Simulation summary

According to r²SCAN+rVV10 with HSE06 band edges, Fm$\bar{3}$m KCl(100) grown on Ia$\bar{3}$d Y$_{3}$Al$_{5}$O$_{12}$(100) has a barrier height for holes going from KCl to Y$_{3}$Al$_{5}$O$_{12}$ of -0.339 eV and a barrier height for electrons going from Y$_{3}$Al$_{5}$O$_{12}$ to KCl of 0.00747 eV.